Computed values

AuIn [P63/mmc, No. 194], Pb(In) center, 1 in 16 by r2SCAN+SOC → DOS within ~0.4 eV of E_F 0.376 states/eV per atom
Sc4Ge2O(100) surface [I4/mmm, No. 139], 8.3 Å film by HSE06 → calculated band gap 0.00 eV
Ba4GeTeIBr [P2/m, No. 10] by SG4 → K_0 21 GPa
InVSe2(11-20) surface [P-6m2, No. 187], 6.6 Å film by HSE06 (remark: doubtful: it includes the strain energy of another functional's geometry) → specific surface energy 0.65 J m-2
rock-salt barium polonide(110) surface, 10.0 Å film by r2SCAN+D4+SOC → conduction band minimum below the vacuum level 2.33 eV
YSc2Ni3 [P4/mmm, No. 123] by HSE06 (remark: doubtful: it includes the strain energy of another functional's geometry) → E_form -0.45 eV/atom
Ti2Co2Cu(100) surface [P4/mbm, No. 127], 13.3 Å film by r2SCAN → nearest-neighbor distance averaged over all atoms 2.420 Å, film thickness (nucleus to nucleus) 11.98 Å, shortest interatomic distance 2.323 Å
BaSrCd2Hg2 [Imm2] by PET-OMAD-S (machine-learned potential) → G_VRH 14.94 GPa, aggregate Young's modulus Y (VRH) 39.24 GPa, ω_max(Γ) of the simulation cell 130.0 cm⁻¹, ΔE_mix vs. F-43m BaSrHg4 and F-43m BaSrCd4 -14.71 meV per atom, Poisson's ratio (Voigt–Reuss–Hill average) 0.314, aggregate compressional wave velocity V_P 2.533 km s⁻¹
V4AuC2S [P-6m2, No. 187], S(Au) (q = 0) center, 32-atom cell, from the pure elements by HSE06 (remark: doubtful: it includes the strain energy of another functional's geometry) → ΔE_f -0.34 eV
MgZn2O3 [C2221, No. 20], Al(Mg) center, 1 in 8 by LDA (remark: doubtful: it includes the strain energy of another functional's geometry) → ΔE_sub -0.95 eV
Pd5Ag2Au [Cmmm] by PET-MAD-S 1.6 (machine-learned potential) → E_form -0.04 eV/atom
ordered HgS0.5Se0.5(110) surface [I-42d, No. 122], 8.5 Å film by r2SCAN → specific surface energy 0.19 J m-2
UNI [P4/nmm, No. 129], atomically thin sheet, 1 layer by rVV10+SOC (remark: doubtful) → work function 4.40 eV
KHClI [Pm, No. 6], V(H) (q = 0) center, 32-atom cell by r2SCAN → net magnetic moment of the simulation cell (spin only) 1 Bohr magnetons, maximum spin magnetic moment on a single atom 0.420 Bohr magnetons
Ta2Te3 [P21/m, No. 11] by SOGGA → DOS within ~0.4 eV of E_F 0.406 states/eV per atom
Mn2CuAs2O8 [P-1, No. 2] by r2SCAN → maximum spin magnetic moment on a single atom 4.303 Bohr magnetons